Computed values

1. Co3Ag (Pmmn), (100) surface, 8.2 Å film: EAM (force field) surface formation energy 1.51 J/m²
2. FeSi-type RuSi(001) surface, slab thickness = 7.0 Å: DFT (PBE) (remark: doubtful: it includes the strain energy of another functional's geometry) surface formation energy 2.06 J/m²
3. ordered Cd0.5Hg0.5S(11-20) surface (R3m), slab thickness = 8.4 Å: LAK (remark: doubtful: it includes the strain energy of another functional's geometry) surface formation energy 0.38 J/m²
4. MoRe(10-10) surface (R-3m), slab thickness = 4.8 Å: DFT (PBEsol) (remark: doubtful: it includes the strain energy of another functional's geometry) surface formation energy 3.29 J/m²
5. rock-salt PbTe(001) surface (Fm-3m), slab thickness = 16.1 Å: DFT (LDA) (remark: doubtful: it includes the strain energy of another functional's geometry) surface formation energy 0.35 J/m²
6. cuprite (Cu2O), (111) surface plane, slab thickness = 12.4 Å: DFT (PBEsol) (remark: doubtful: it includes the strain energy of another functional's geometry) surface formation energy 0.96 J/m²
7. L12 AlFe3(111) surface (Pm-3m), slab thickness = 6.2 Å: r²SCAN+rVV10 (remark: doubtful: it includes the strain energy of another functional's geometry) surface formation energy 2.48 J/m²
8. β-Si3N4 (P63/m), (0001) surface, 4.4 Å film: SCAN (remark: doubtful: it includes the strain energy of another functional's geometry) surface formation energy 3.21 J/m² [expt.: Si3N4 (phase not stated): mean surface energy = 1.8 J/m² (powder, clean, not oxidised)]
9. low cristobalite (SiO2), (001) surface plane, slab thickness = 5.3 Å: vdW-DF-cx (remark: doubtful: it includes the strain energy of another functional's geometry) surface formation energy 2.07 J/m² [expt.: SiO2 (amorphous): mean surface energy = 0.26 J/m² (296 K, total surface energy (enthalpy), heat of solution)]
10. ordered Ga0.4Al0.6As(100) surface (Imm2), slab thickness = 4.1 Å: DFT (PBE) surface formation energy 0.52 J/m²
11. CuPt-ordered InP0.5As0.5(11-20) surface, slab thickness = 6.3 Å: SCAN (remark: doubtful: it includes the strain energy of another functional's geometry) surface formation energy 0.67 J/m²
12. MgCdZn3Se5 (R3m), (11-20) surface, 8.2 Å film: PET-MAD-S 1.6 (machine-learned potential) surface formation energy 0.39 J/m²
13. Sc2AlN3(001) surface (Immm), slab thickness = 18.5 Å: DFT (PBE) surface formation energy 2.56 J/m²
14. FeCo2Pt(110) surface (Pmmm), slab thickness = 4.2 Å: DFT (r2SCAN) (remark: doubtful: it includes the strain energy of another functional's geometry) surface formation energy 1.86 J/m²
15. ε-Ag3Sn(100) surface, slab thickness = 4.8 Å: DFT (r2SCAN) surface formation energy 0.70 J/m²
16. B2 CoAl (Pm-3m), (110) surface, 8.0 Å film: DFT (PBEsol) surface formation energy 2.43 J/m²
17. Ta2BP(11-20) surface (R-3m), slab thickness = 10.0 Å: DFT (PBE) (remark: doubtful: it includes the strain energy of another functional's geometry) surface formation energy 2.39 J/m²
18. ordered AlP0.5As0.5(11-20) surface (R3m), slab thickness = 5.9 Å: PBE+D3(BJ) (remark: doubtful: it includes the strain energy of another functional's geometry) surface formation energy 1.10 J/m²
19. CaF2(111) surface (Fm-3m), slab thickness = 15.6 Å: DFT (PBEsol) surface formation energy 0.42 J/m² [expt.: surface energy = 0.45 J/m² (fluorite, single crystal, (111) face, cleavage)]
20. L12 Fe3Pd (Pm-3m), (111) surface, 4.2 Å film: MEAM (force field) surface formation energy 1.97 J/m²
21. Sr3As4(010) surface (Fdd2), slab thickness = 13.3 Å: DFT (PBEsol) surface formation energy 0.55 J/m²
22. CrP(11-20) surface (P63/mmc), slab thickness = 7.6 Å: DFT (PBE) (remark: doubtful: it includes the strain energy of another functional's geometry) surface formation energy 1.97 J/m²
23. AlGa2B3N6(010) surface (Cm), slab thickness = 8.6 Å: PET-MAD-S 1.6 (machine-learned potential) (remark: doubtful: the cells may differ in a second way, such as a distortion that only some of them made, so their differences needn't come from the stated change) surface formation energy 0.09 J/m²
24. Sc5InN6 (C2/m), (100) surface, 4.8 Å film: SevenNet-l3i5 (machine-learned potential) surface formation energy 2.63 J/m²